Task: estimate the r²SCAN result for Zn-doped 3C-SiC (F-43m) with 3.12% of the C sites substituted (1.5×10²¹ cm⁻³) (neutral dopants on a regular lattice, r2SCAN cell of the dopant-free crystal, SOC off) (remark: not checked against measurements).
Answer: doping-induced shift of the lowest level of the split conduction band edge (minority spin) -0.029 eV, spectral weight of the lowest component of the split conduction band minimum in the minority-spin channel 30 %, ΔE on doping, 2nd-lowest split CBM level (minority spin) 0.182 eV and 2nd-lowest E$_{c}$ sublevel spectral weight (minority spin) 64 %

Task: estimate the LAK on r2SCAN geometries result for GaAlAs$_{2}$ in the P-4m2 structure with 6.25% substitution of Ga by C (6.8×10²⁰ cm⁻³) (ordered alloy, periodically repeated neutral dopants, lattice constants fixed at the undoped r2SCAN values, no SOC) (remark: not checked against measurements; the conduction band edge is ill-defined).
Answer: ΔE on doping (lowest sublevel of the split CB edge, majority spin) -1.091 eV, majority-spin spectral weight of the lowest CBM sublevel 18 %, doping-induced shift of the second-lowest sublevel of the split conduction band edge (majority spin) -0.095 eV, spectral weight of the second-lowest component of the split conduction band edge, spin majority 43 %, doping-induced shift of the third-lowest level into which the conduction band edge splits, majority spin 0.100 eV and third-lowest split CB-edge level spectral weight, majority spin 17 %

Task: estimate the r²SCAN result for orthorhombic Pmc2₁ MgZnO$_{2}$ with Ge at 2.6×10²¹ cm⁻³ on 12.5% of Zn sites (ordered-alloy crystal, periodically repeated neutral dopant, fixed undoped r2SCAN cell, mirror-only (m) site, no spin–orbit coupling) (remark: not checked against measurements; the host is distorted throughout the cell; another form is close in energy, and other methods may prefer it; the conduction band edge is ill-defined).
Answer: doping-induced shift of the lowest level of the split conduction band edge -1.641 eV, spectral weight carried by the lowest level arising from the conduction-band-edge splitting 39 %, shift with doping of the next-to-lowest level of the split conduction band minimum (CBM) 0.912 eV and unfolded spectral weight of the second-lowest component of the split conduction band minimum 53 %

Q: What does LAK on r2SCAN geometries give for heavily beryllium-doped BP (F-43m, 1.3×10²¹ dopant atoms/cm³ on 3.12% of the boron sites) (neutral dopants on a regular lattice, r2SCAN cell of the dopant-free crystal, SOC off) (remark: not checked against measurements)?
A: The doping-induced shift of the lowest level of the split conduction band edge is 0.082 eV, the spectral weight carried by the lowest level arising from the conduction-band-edge splitting is 89 %, the shift with doping of the next-to-lowest level of the split conduction band minimum (CBM) is 0.207 eV and the unfolded spectral weight of the second-lowest component of the split conduction band minimum is 9 %.

Task: estimate the r²SCAN result for 3C-SiC (F-43m) with O on 3.12% of the C sites (1.5×10²¹ cm⁻³) (periodic array of neutral dopants, at the undoped r2SCAN lattice, site symmetry 3m, no spin-orbit coupling) (remark: not checked against measurements; another form is close in energy, and other methods may prefer it).
Answer: doping-induced shift of the lowest level of the split conduction band edge -0.558 eV, spectral weight carried by the lowest level arising from the conduction-band-edge splitting 30 %, shift with doping of the next-to-lowest level of the split conduction band minimum (CBM) 0.072 eV and unfolded spectral weight of the second-lowest component of the split conduction band minimum 66 %

Q: What does r²SCAN give for InSb (F-43m) with B on 3.12% of the In sites (4.5×10²⁰ cm⁻³) (periodic array of neutral dopants, at the undoped r2SCAN+rVV10 lattice, no spin-orbit coupling) (remark: not checked against measurements; the doped cell's gap is inverted; the doped cell is a semimetal)?
A: The doping-induced shift of the lowest level of the split conduction band edge is -0.161 eV, the spectral weight carried by the lowest level arising from the conduction-band-edge splitting is 89 %, the shift with doping of the next-to-lowest level of the split conduction band minimum (CBM) is 0.556 eV and the unfolded spectral weight of the second-lowest component of the split conduction band minimum is 8 %.

Q: What does TASK on r2SCAN+rVV10 geometries give for 2H-phase MoSe$_{2}$ (P63/mmc) with 1% I-for-Se substitution (dopant concentration 3.2×10²⁰ cm⁻³) (layered bulk, neutral dopants in a periodic supercell, undoped r2SCAN+rVV10 lattice parameters, without SOC) (remark: not checked against measurements; its carriers are neither clearly free nor bound; the conduction band edge is ill-defined)?
A: The ΔE on doping (lowest sublevel of the split CB edge, majority spin) is -0.144 eV, the majority-spin spectral weight of the lowest CBM sublevel is 37 %, the doping-induced shift of the second-lowest sublevel of the split conduction band edge (majority spin) is 0.008 eV and the spectral weight of the second-lowest component of the split conduction band edge, spin majority is 55 %.

Task: estimate the TASK on r2SCAN geometries result for In2O3 (Ia-3) with Pb on 1.56% of the In sites (4.8×10²⁰ cm⁻³) (periodic array of neutral dopants, site beside 6 O, at the undoped r2SCAN lattice, site symmetry 2, no spin-orbit coupling) (remark: not checked against measurements; another form is close in energy, and other methods may prefer it; its carriers are neither clearly free nor bound; the conduction band edge is ill-defined).
Answer: doping-induced shift of the lowest level of the split conduction band edge -0.238 eV, spectral weight carried by the lowest level arising from the conduction-band-edge splitting 82 %, shift with doping of the next-to-lowest level of the split conduction band minimum (CBM) 0.811 eV and unfolded spectral weight of the second-lowest component of the split conduction band minimum 17 %

Task: estimate the TASK on r2SCAN+rVV10 geometries result for Re-doped 2H-MoTe$_{2}$ (P63/mmc, 12.5% of Mo sites substituted, 1.6×10²¹ cm⁻³) (bulk layered material, dopants in the neutral charge state, periodically repeated, pristine-host r2SCAN+rVV10 cell, C2v (mm2) point symmetry at the dopant site, without SOC) (remark: not checked against measurements; another form is close in energy, and other methods may prefer it; the conduction band edge is ill-defined).
Answer: doping-induced shift of the lowest level of the split conduction band edge (minority spin) -0.196 eV, spectral weight of the lowest component of the split conduction band minimum in the minority-spin channel 23 %, ΔE on doping, 2nd-lowest split CBM level (minority spin) 0.004 eV and 2nd-lowest E$_{c}$ sublevel spectral weight (minority spin) 63 %

Task: estimate the HSE06 on r2SCAN+rVV10 geometries result for 2H-phase WSe$_{2}$ (P63/mmc) with 4.17% Zr-for-W substitution (dopant concentration 6.7×10²⁰ cm⁻³) (layered bulk, neutral dopants in a periodic supercell, undoped r2SCAN+rVV10 lattice parameters, without SOC) (remark: not checked against measurements; its carriers are neither clearly free nor bound).
Answer: doping-induced shift of the lowest level of the split conduction band edge -0.021 eV, spectral weight carried by the lowest level arising from the conduction-band-edge splitting 36 %, shift with doping of the next-to-lowest level of the split conduction band minimum (CBM) 0.052 eV, unfolded spectral weight of the second-lowest component of the split conduction band minimum 32 %, change in energy on doping of the third-lowest component of the split conduction band edge 0.126 eV and spectral weight of the third-lowest level into which the conduction band edge splits 28 %

Q: What does TASK on r2SCAN geometries give for heavily sulfur-doped AlN (P63mc, 6.25% of the nitrogen replaced, 3.0×10²¹ dopant atoms/cm³) (neutral dopants on a regular lattice, r2SCAN cell of the dopant-free crystal, SOC off) (remark: not checked against measurements; the conduction band edge is ill-defined)?
A: The doping-induced shift of the lowest level of the split conduction band edge (minority spin) is -0.600 eV, the spectral weight of the lowest component of the split conduction band minimum in the minority-spin channel is 46 %, the ΔE on doping, 2nd-lowest split CBM level (minority spin) is 0.589 eV and the 2nd-lowest E$_{c}$ sublevel spectral weight (minority spin) is 42 %.

Q: What does TASK on r2SCAN geometries give for R3m-phase InGaZnO$_{4}$ doped on the In site at Te/(Te + In) = 11.1 at.% (1.4×10²¹ Te atoms/cm³) (ordered uncharged dopants of point symmetry m, crystal with separate gallium and zinc layers, r2SCAN-optimized lattice of the undoped material, spin-orbit effects ignored) (remark: not checked against measurements; another form is close in energy, and other methods may prefer it)?
A: The doping-induced shift of the lowest level of the split conduction band edge is -2.145 eV, the spectral weight carried by the lowest level arising from the conduction-band-edge splitting is 16 %, the shift with doping of the next-to-lowest level of the split conduction band minimum (CBM) is 0.193 eV and the unfolded spectral weight of the second-lowest component of the split conduction band minimum is 80 %.

Q: What does TASK on r2SCAN geometries give for GaAlAs$_{2}$ in the P-4m2 structure with 3.12% substitution of As by S (6.8×10²⁰ cm⁻³) (ordered alloy, periodically repeated neutral dopants, lattice constants fixed at the undoped r2SCAN values, no SOC) (remark: not checked against measurements)?
A: The doping-induced shift of the lowest level of the split conduction band edge is -0.191 eV, the spectral weight carried by the lowest level arising from the conduction-band-edge splitting is 38 %, the shift with doping of the next-to-lowest level of the split conduction band minimum (CBM) is -0.063 eV, the unfolded spectral weight of the second-lowest component of the split conduction band minimum is 47 %, the change in energy on doping of the third-lowest component of the split conduction band edge is 0.098 eV and the spectral weight of the third-lowest level into which the conduction band edge splits is 10 %.

Q: What does TASK on r2SCAN+rVV10 geometries give for 2H-phase WSe$_{2}$ (P63/mmc) with 2.08% F-for-Se substitution (dopant concentration 6.7×10²⁰ cm⁻³) (bulk layered crystal, periodic neutral dopants, undoped r2SCAN+rVV10 lattice, site symmetry m, no SOC) (remark: not checked against measurements; another form is close in energy, and other methods may prefer it)?
A: The ΔE on doping (lowest sublevel of the split CB edge, majority spin) is -0.003 eV, the majority-spin spectral weight of the lowest CBM sublevel is 75 %, the doping-induced shift of the second-lowest sublevel of the split conduction band edge (majority spin) is 0.111 eV and the spectral weight of the second-lowest component of the split conduction band edge, spin majority is 15 %.

Q: What does TASK on r2SCAN geometries give for GaAlAs2 (P-4m2) with Mg on 3.12% of the Ga sites (3.4×10²⁰ cm⁻³) (ordered alloy, periodic array of neutral dopants, at the undoped r2SCAN lattice, no spin-orbit coupling) (remark: not checked against measurements)?
A: The doping-induced shift of the lowest level of the split conduction band edge is 0.024 eV, the spectral weight carried by the lowest level arising from the conduction-band-edge splitting is 50 %, the shift with doping of the next-to-lowest level of the split conduction band minimum (CBM) is 0.073 eV and the unfolded spectral weight of the second-lowest component of the split conduction band minimum is 41 %.

Task: estimate the LAK on r2SCAN geometries result for GaSb (F-43m) with S replacing 1.56% of the Sb atoms (2.7×10²⁰ cm⁻³) (periodic doping, neutral charge state, lattice vectors held at pristine r2SCAN+rVV10 values, SOC off) (remark: not checked against measurements; the conduction band edge is ill-defined).
Answer: doping-induced shift of the lowest level of the split conduction band edge -0.352 eV, spectral weight carried by the lowest level arising from the conduction-band-edge splitting 37 %, shift with doping of the next-to-lowest level of the split conduction band minimum (CBM) 0.057 eV, unfolded spectral weight of the second-lowest component of the split conduction band minimum 53 %, change in energy on doping of the third-lowest component of the split conduction band edge 0.357 eV and spectral weight of the third-lowest level into which the conduction band edge splits 7 %

Task: estimate the TASK on r2SCAN geometries result for Si (Fd-3m) with V on 1.56% of the Si sites (7.7×10²⁰ cm⁻³) (periodic array of neutral dopants, at the undoped r2SCAN lattice, no spin-orbit coupling) (remark: not checked against measurements; its carriers are neither clearly free nor bound).
Answer: ΔE on doping (lowest sublevel of the split CB edge, majority spin) 0.050 eV, majority-spin spectral weight of the lowest CBM sublevel 67 %, doping-induced shift of the second-lowest sublevel of the split conduction band edge (majority spin) 0.220 eV, spectral weight of the second-lowest component of the split conduction band edge, spin majority 10 %, doping-induced shift of the third-lowest level into which the conduction band edge splits, majority spin 0.402 eV and third-lowest split CB-edge level spectral weight, majority spin 14 %

Task: estimate the r²SCAN result for c-Ge (Fd-3m) containing 1.4×10²¹ Zn atoms per cm³ on lattice sites (3.12 at.%) (periodic arrangement of neutral dopant atoms, undoped bulk r2SCAN cell dimensions, without spin-orbit coupling, E$_{CBM}$ evaluated at L) (remark: not checked against measurements).
Answer: doping-induced shift of the lowest level of the split conduction band edge 0.109 eV, spectral weight carried by the lowest level arising from the conduction-band-edge splitting 73 %, shift with doping of the next-to-lowest level of the split conduction band minimum (CBM) 0.437 eV and unfolded spectral weight of the second-lowest component of the split conduction band minimum 19 %

Task: estimate the TASK on r2SCAN+rVV10 geometries result for 2H-phase WSe$_{2}$ (P63/mmc) with 2.08% Br-for-Se substitution (dopant concentration 6.7×10²⁰ cm⁻³) (layered bulk, neutral dopants in a periodic supercell, undoped r2SCAN+rVV10 lattice parameters, without SOC) (remark: not checked against measurements).
Answer: ΔE on doping (lowest sublevel of the split CB edge, majority spin) -0.204 eV, majority-spin spectral weight of the lowest CBM sublevel 30 %, doping-induced shift of the second-lowest sublevel of the split conduction band edge (majority spin) -0.042 eV, spectral weight of the second-lowest component of the split conduction band edge, spin majority 49 %, doping-induced shift of the third-lowest level into which the conduction band edge splits, majority spin 0.040 eV and third-lowest split CB-edge level spectral weight, majority spin 16 %

Task: estimate the HSE06 on r2SCAN geometries result for Be-doped 4H-SiC (P6₃mc, 3.0×10²¹ cm⁻³, 6.25% of C sites substituted) (uncharged dopants in a regular array, each on a quasi-cubic site next to 4 silicon atoms, r2SCAN lattice as before doping, 3m symmetry at the dopant, SOC ignored) (remark: not checked against measurements; another form is close in energy, and other methods may prefer it; the conduction band edge is ill-defined).
Answer: doping-induced shift of the lowest level of the split conduction band edge (minority spin) -0.033 eV, spectral weight of the lowest component of the split conduction band minimum in the minority-spin channel 46 %, ΔE on doping, 2nd-lowest split CBM level (minority spin) 0.434 eV, 2nd-lowest E$_{c}$ sublevel spectral weight (minority spin) 27 %, doping shift of the third-lowest level of the split conduction-band edge in the minority-spin channel 0.522 eV and SW of the third-lowest conduction-band-edge sublevel, minority spin 20 %